Computed values

Q: What does r²SCAN+rVV10 give for the band of the antisymmetric Si-O stretch of O bonded to two Si (one mode per cell) at the reacting site after the step O-H* + SiMe3(OMe) → O-SiMe2(OMe)* + CH4 on α-cristobalite SiO2(101) with 4.9 single silanols per nm² (1.6 nm² cell) (remark: the product may have lower forms)?
A: The d_avg of the bonds involved in the stretching mode is 1.609 angstrom and the Cartesian interatomic force constant along the bond is 27.4 eV/Å².

Q: What does r²SCAN on r²SCAN+rVV10 geometries give for reacted WCl6 (split into Cl5W (on Hf and O) and Cl (on Hf)) on clean (-111)-oriented monoclinic HfO2 surface (at a coverage of 0.76/nm²) (remark: other products may be lower)?
A: The change in vacuum level on adsorption (after minus before) is 0.42 eV.

Q: What does HSE06 give for a defect pair of an Y atom occupying an Al lattice site and an Y atom occupying an Al lattice site in alpha-Al2O3 (R-3c, rhombohedral) (charge +2, spin 1, about C1 symmetry, nucleus: O with 3 Al at 1.85 to 1.90 Å and 1 Y at 2.15 Å, 2.28 Å from the atom with the most spin)?
A: The atomic p spin population ρ_p (PAW sphere) is 0.133 electrons.